crystal, case, method, remark, result
amorphous Si3N4 with 4.3 NH2 and 4.3 NH per nm², "reaction N-H* + Hf(NEtMe)4 → N-Hf(NEtMe)3* + HNEtMe (Hf(NEtMe)4 = tetrakis(ethylmethylamido)hafnium) at a full inhibitor layer of acetylacetone (enol) (bound by Hacac + NH2* → C5H7O2* + NH3; 3.4 per nm²), 1.16 nm² cell, gas at 10 Pa", transition-state theory on rev-vdW-DF2//r2SCAN+rVV10, "not checked against measurements; from a constrained structure, not a true saddle; its edge-sharing tetrahedra may be unusually reactive; one patch of a glass that a learned potential made; the slab has a lower form; with estimated vibrations", "lg(k/s⁻¹) for the reaction starting from the adsorbed state, 250 °C -62.3"
amorphous SiO₂ with 4.1 OH per 100 Å² of surface, "reaction O-H* + MoCl5 → O-MoCl4* + HCl at a full inhibitor layer of acetic acid (bound by AcOH + OH* → C2H3O2* + H2O; 3.4 per nm²), 1.45 nm² slab cell, gas phase at 10 Pa", transition-state theory on HSE06-D3(BJ)//r2SCAN+rVV10, not checked against measurements; one patch of a glass that a learned potential made; the slab has a lower form; with estimated vibrations, "lg(k/s⁻¹) for the reaction starting from the adsorbed state, 400 °C -6.2"